Calculated properties

antipolar orthorhombic ZrO₂ (space group Pbca) in which aluminum and germanium substitute for 12.5% and 6.25% of the cations, respectively, and 3.12% of the oxygen sites are left empty to compensate, no applied stress, one SQS realization with cell contents Zr₂₆Al₄Ge₂O₆₂
functional: DFT-r2SCAN
remark: not checked against measurements; the polar phase is strongly distorted
energy relative to the polar orthorhombic Pca2_1 phase: -5.4 meV per formula unit

monoclinic HfO₂ (P2₁/c), point defect Os_{Hf}, global-minimum configuration found for each charge state
functional: DD-r²SCAN
remark: not checked against measurements
trace of the relaxation volume tensor for q = +1, EF at the VBM: -1.9 Å^3
relaxation volume in charge state +1 with the Fermi level at the conduction band minimum: -0.7 Å^3

process ZnCl₂(OH₂)(g) + e⁻ → ZnCl(OH₂)(g) + Cl⁺(g) + 2e⁻
functional: ωB97M-V//ωB97X-D3(BJ)
remark: not checked against measurements
thermodynamic energy threshold E_thr at 0 K: 17.57 eV

the reaction SiIN(CH3)2* → N(CH3)2* + SiI* on Si-terminated NbSi2(10-12)
functional: harmonic transition-state theory on optB88-vdW//rev-vdW-DF2
remark: the same calculation in rev-vdW-DF2 missed its lab check on barriers
log10 of the forward rate constant in s⁻¹ at 200 °C: 9.5
log10 of the forward rate constant in s⁻¹ at 300 °C: 10.2
log10 of the forward rate constant in s⁻¹ at 400 °C: 10.7

C (Fd-3m), In on C's site at the coherent twin boundary on (111), charge -1
functional: DFT-r2SCAN
remark: not checked against measurements
segregation energy at the site closest to the fault plane (negative = bound): -0.517 eV

amorphous phase of In-Ga-Zn-O with 10:1:1 cation stoichiometry, In atom (bonded to 6 O at 2.15 to 2.25 Å), defect-free quenched configuration #1
functional: LAK on r²SCAN geometries
remark: such values missed their lab check, which had only other elements; a learned potential made the glass
QCC C_Q for In-115: 139 MHz

B-Ta2O5 (C2/c), interstitial Mo, with the pure elements as reservoirs
functional: DFT-HSE06
remark: a lower state may be missing; a hybrid suits this metal reservoir poorly; not checked against measurements
formation energy at the VBM for charge state +1: -1.54 eV
formation energy at the VBM for charge state 0: 2.24 eV

gaseous CH2Br, name: bromomethyl radical
functional: B2GP-PLYP-D3(BJ)//ωB97X-D3(BJ)
remark: not checked against measurements
vertical ionisation energy (VIE): 8.65 eV
VEA: 0.12 eV
EA_adiab: 0.80 eV
vertical detachment energy of the anion: 1.71 eV

a 4-atom Al cluster on Ru(0001), with a quarter layer of O in hcp hollows (2×2)
functional: r²SCAN+rVV10
remark: the slab's magnetism may be an artefact; this method missed its lab check; reactions weren't searched for, so a lower one may exist
energy difference E(surface bonds broken) − E(lowest intact form): -3.48 eV

4-layer WSe₂ with AbA BaB AbA BaB stacking, stacking listed bottom to top, anions in uppercase
functional: optB86b-vdW
remark: not checked against measurements
change in average atomic-site electrostatic potential from layer 1 to layer 2 (numbered from the bottom up): 8.8 mV
change in average atomic-site electrostatic potential from layer 2 to layer 3 (numbered from the bottom up): 0.0 mV
change in average atomic-site electrostatic potential from layer 3 to layer 4 (numbered from the bottom up): -8.8 mV

surface decomposition of SiClF₃* to SiF₃* + Cl* on the Si termination of CoSi₂(111)
functional: RPBE//rev-vdW-DF2
remark: the reactant is unbound in this method, so this means little
transition-state energy relative to the adsorbed reactant: 1.29 eV

gas-phase dissociation SiEtF3 → SiEtF2 + F
functional: PBE0-D3(BJ)//ωB97X-D3(BJ)
remark: not checked against measurements
dissociation energy at 0 K: 6.76 eV

the aqueous cleavage of the Si-Si bond of Si(SiH3)(OH)2-SiH3 (a cluster model of silicon) by water (helped by F⁻), 3 further explicit waters, etchant at 1 mol/L, associative path
functional: ωB97M-V/SMD//B3LYP-D4
remark: this method missed its lab check; the change with temperature is unreliable
effective activation Gibbs energy at 80 °C (maximum rise above the lowest preceding minimum, reactants included): 81.9 kJ mol⁻¹
decadic logarithm of the Eyring–Polanyi rate per bond in s⁻¹ at 80 °C with etchant at 1 mol dm⁻³: 0.8

CH₃CH₂CHC(ads) → CH₃CHCHC(ads) + H(ads) on IrAl(110) with mixed Al/Ir termination
functional: r²SCAN+rVV10//rev-vdW-DF2
remark: not checked against measurements
ΔrE for separately adsorbed species: -0.05 eV

single Al atom adsorbed on a free-standing 1H-MoS₂ monolayer containing one substitutional Nb at one Mo site, adsorbed state, relaxed
functional: r²SCAN+rVV10
Bader charge of Al: 1.02 e
local magnetic moment on the Al atom from Hirshfeld partitioning: 0.00 μ_B
total magnetic moment: 0 μ_B
shortest Al–S distance d_min: 2.55 Å
shortest Al–Nb distance d_min: 3.28 Å

W (Im3̄m), free-standing 0.6 nm diameter [110] nanowire, periodic cell containing 8 atoms
functional: RPBE on rescaled r²SCAN geometries
remark: not checked against measurements
energy per atom relative to the bulk crystal at 0 K: 2.189 eV atom⁻¹
excess energy per unit nominal surface area at 0 K: 3.25 J/m²